Simulation summary

We ran HSE06+D3(BJ) on Mg₃Zn₃P₄ in P4̄3m and found that its computed energy band gap is 1.49 eV.